Simulation summary

At the r2SCAN meta-GGA level, a neutral As vacancy (next to 3 Al, 1 As and 1 In) in InAlAs2 (space group Amm2) (48-atom cell, from the pure elements) shows an E_f of 0.7 eV.
At the DFT (PBEsol) level, neutral V_La (site 1 of 2) in La₅AlSe₈ (space group I4̄, No. 82) (relative to the pure elements, supercell of 28 atoms) (remark: doubtful) shows an E_f of 4.0 eV.
At the SevenNet-0 (machine-learned potential) level, neutral Ga_In in InGa₃P₃Sb (space group Pm, No. 6) (relative to the pure elements, supercell of 32 atoms) shows an E_f of -0.5 eV.
At the SevenNet-l3i5 (machine-learned potential) level, a neutral P-on-Al antisite in Ga3Al2P3Sb2 (space group Cm) (30-atom cell, from the pure elements) shows an E_f of 2.0 eV.
At the PET-OMAD-S (machine-learned potential) level, a neutral Ti-on-Ge antisite in TiIrGe (space group Pnma) (24-atom cell, from the pure elements) shows an E_f of 1.3 eV.
According to DFT (PBEsol), neutral V_Pd (next to 1 Au, 8 Pd and 3 Pt) in PtPd₆Au₂ (space group C2/m, No. 12) (relative to the pure elements, supercell of 36 atoms) has an E_f of 1.4 eV.
At the r2SCAN meta-GGA level, neutral V_Br (4-fold site) in Na₂HgBr₄ (space group Cmmm, No. 65) (relative to the pure elements, supercell of 28 atoms) shows an E_f of 2.6 eV.
At the DFT (PBEsol) level, neutral Oᵢ in ordered InAs₀.₄Sb₀.₆ (space group Cm, No. 8) (relative to the pure elements, supercell of 30 atoms) shows an E_f of -1.0 eV.
According to r2SCAN+D3(BJ)-ATM, neutral V_Br in Ba₂F₂BrI (space group P4mm, No. 99) (relative to the pure elements, supercell of 24 atoms) has an E_f of 4.7 eV.
At the r2SCAN+rVV10 level, neutral V_Ni (14-fold site) in SrNi₆P₂ (space group P4/mmm, No. 123) (relative to the pure elements, supercell of 36 atoms) (remark: doubtful: it includes the strain energy of another functional's geometry) shows an E_f of 1.1 eV.
According to HSE06 hybrid DFT, neutral Pdᵢ in Pd₅ZnP (space group P4/mmm, No. 123) (relative to the pure elements, supercell of 28 atoms) (remark: doubtful: it includes the strain energy of another functional's geometry) has an E_f of 2.2 eV.
At the PET-MAD-S 1.6 (machine-learned potential) level, neutral V_Sc (site 3 of 3) in YSc₃Cu₄ (space group P4/mmm, No. 123) (relative to the pure elements, supercell of 32 atoms) shows an E_f of 2.9 eV.